| crystal | symmetry | system | functional | remark | total (electronic + ionic) dielectric constant |
|---|---|---|---|---|---|
| As1 H1 Li4 | I4₁/a | - | DFT-PBEsol | doubtful | 25.0 |
| ScGaAl2N4 | P-42m | +0.8% biaxial strain in the (001) plane | DFT-PBEsol | - | 10.5 |